DFT-PBEsol gives the neutral point defect V<sub>Ti</sub> in SrCaTi<sub>2</sub>O<sub>6</sub> (space group I-42m) (40 atoms per supercell) a total magnetic moment per cell of 3.997 μB and a maximum spin magnetic moment on a single atom of 0.362 μB.
MS1 predicts that the neutral point defect H<sub>i</sub> in Hf<sub>2</sub>Zr<sub>2</sub>TaS<sub>10</sub> (space group P-3m1) (45-atom simulation cell, with respect to the elemental phases) (remark: doubtful: it includes the strain energy of another functional's geometry) has a ΔE<sub>f</sub> of 0.92 eV.
DFT-HSE06 gives a (10-10)-oriented Ba<sub>2</sub>TiMnSe<sub>6</sub> surface (space group P-3m1) (12.0 Å thick) (remark: not the ground state; doubtful) a calculated electronic band gap of 0.22 eV.
DD-PBE0 gives CdIn<sub>2</sub>O<sub>4</sub> (space group I4<sub>1</sub>/amd) a calculated largest energy gap near the Fermi level of 3.028 eV and a calculated electronic gap between occupied and empty levels of 3.028 eV.
DFT-PBEsol gives the neutral point defect V<sub>Bi</sub> (8-fold site) in Ba<sub>5</sub>Bi<sub>2</sub>O<sub>2</sub> (space group P4/mmm) (36-atom simulation cell, with respect to the elemental phases) a ΔE<sub>f</sub> of 2.96 eV.
r2SCAN+D3(BJ) gives LaRuSbO6 (space group P312) a maximum spin magnetic moment on a single atom of 1.297 μB.
DFT-r2SCAN gives the neutral point defect V<sub>Nb</sub> (site 2 of 4) in Nb<sub>15</sub>In (space group Pm-3m) (32 atoms per supercell) a density of states N(E) averaged over approximately E<sub>F</sub> ± 0.4 eV of 1.047 states/eV per atom.
PET-OMat-S (machine-learned potential) gives the point defect Lu<sub>Ti</sub> in Ti<sub>3</sub>Sn (space group Pm-3m) (substitution level 1/24) a substitutional energy of 0.47 eV.
rev-vdW-DF2 gives the point defect C<sub>As</sub> (next to 3 As and 1 Fe) in FeAs<sub>4</sub> (space group C2/m) (substitution level 1/24) a calculated electronic gap between occupied and empty levels of 0.000 eV.
DFT-PBEsol gives the point defect F<sub>O</sub> (next to 3 Lu) in La<sub>2</sub>LuScO<sub>6</sub> (space group P-6m2) (substitution level 1/24) a total magnetic moment per cell of 1 μB and a maximum spin magnetic moment on a single atom of 0.050 μB.
r2SCAN+SOC gives the neutral point defect V<sub>As</sub> (5-fold site) in La<sub>2</sub>Ir<sub>4</sub>GaAs<sub>3</sub> (space group P-4m2) (30 atoms per supercell) a density of states N(E) averaged over approximately E<sub>F</sub> ± 0.4 eV of 0.473 states/eV per atom.
PET-MAD-S 1.6 (machine-learned potential) predicts that a (010)-oriented TiRu<sub>3</sub>P<sub>2</sub> surface (space group Pmc2<sub>1</sub>) (6.8 Å thick) has a surface energy γ of 2.44 J/m^2.